Calculated properties

[HSE06] AuC2Rb(110) in P4/mmm, 6.3 Å thick film: calculated Eg^dir = 3.321 eV
[r2SCAN+SOC] ordered Hg0.25Zn0.75Te in Pm, neutral vacant Te site (site 4 of 4), relative to the pure elements, supercell of 32 atoms (remark: doubtful: it includes the strain energy of another functional's geometry): formation energy E_f = 1.73 eV
[r2SCAN] ordered In0.5Ga0.5Sb in I-42d, Al substitutional on In, substituted fraction x = 1/8: lattice parameter along the a axis = 6.336 Å, lattice parameter c = 12.56 Å, ⟨dNN⟩ (dopant site, 4-fold coordination) = 2.708 Å, atomic volume change ΔΩ/Ω0 = -1.100 %
[LDA] stishovite (silica) in P4_2/mnm, (110) slab, 8.9 Å thick film: VBM depth below vacuum = 7.98 eV; vs lab value: SiO2 (amorphous): ionisation energy 9.4 eV
[N12-SX] Hf2ZrS4Se2, sheet: calculated widest band gap in the vicinity of the Fermi level = 1.905 eV, calculated energy gap between occupied and unoccupied states = 1.905 eV
[MACE-MPA-0 (machine-learned potential)] nickel tungstate(110) in P2/c, 3.5 Å thick film (remark: not the ground state): γ_surf = 0.99 J m-2
[r2SCAN+D3(BJ)] RbGaPH in P3m1, (11-20) surface, 5.9 Å film: E_vac − E_CBM = 2.12 eV
[r2SCAN] Hg7Se2Te5 in Cm, Bi substituting for Te (site 2 of 5), 20% Bi: lattice parameter along the a axis = 15.21 Å, length of lattice vector b = 4.524 Å, lattice parameter c = 13.88 Å, ⟨dNN⟩ (dopant site, 4-fold coordination) = 2.857 Å, atomic volume change ΔΩ/Ω0 = 0.657 %
[HSE06] NbVIr6 in P-6m2: bulk modulus K = 362 GPa
[LDA] 2H-niobium ditelluride: density of electronic states g(E) within roughly 0.2 eV on either side of the Fermi level = 0.823 states/eV per atom
[MS2] Al4In4P5Sb3 in Pm, Ge substitutional on P (site 4 of 5), substituted fraction x = 1/10 (remark: doubtful: it includes the strain energy of another functional's geometry): ΔE_sub = 1.17 eV
[SevenNet-0+D3(BJ) (machine-learned potential)] yttrium(III) selenide(010) in C2/c, 6.0 Å thick film (remark: doubtful): γ_surf = 0.70 J m-2
[r2SCAN] Cu8MgY3 in Cm, neutral vacant Cu site (site 4 of 4), cell size N_atoms = 36: density of electronic states g(E) within roughly 0.4 eV on either side of the Fermi level = 0.571 states/eV per atom
[r2SCAN] F6Fe2Sn in C2/m: magnetic moment = 0.89 μB per atom
[LDA] Cr3Si4 in I4/mmm, Ga substitutional on Si (next to 6 Cr and 4 Si), substituted fraction x = 1/20: density of electronic states g(E) within roughly 0.4 eV on either side of the Fermi level = 0.385 states/eV per atom
[PET-OMat-S (machine-learned potential)] Ti2Ir3Rh3 in P-6m2, Ta substituting for Ti (site 2 of 2), 1 in 6: ΔE_sub = -0.01 eV